Simulation summary

Pd(acac)2 on the bare copper (111) surface (0.67 intact molecules per nm²) was studied in r²SCAN+rVV10, where its shortest bond from adsorbate Pd to surface Cu equals 2.96 Å and its largest Pd-O bond length change upon adsorption equals 0.012 Å.